DFT results

a-InGaZnO₄ model prepared by cooling at 270 K/ps, H atom (neighbours In at 1.76 Å (which has 5 O); nearest O at 2.50 and 2.73 Å) at interstitial H (charge -1; as H on metal; nearest metals In at 1.8 Å, In at 2.8 Å, Zn at 3.1 Å, Ga at 3.1 Å and Zn at 3.3 Å) by LAK on r2SCAN geometries (remark: such values missed their lab check, which had only other elements; a learned potential made the glass; usually not the lowest form at this charge) -> C_Q (e²qQ/h) of ²H 0.058 MHz, ηQ 0.05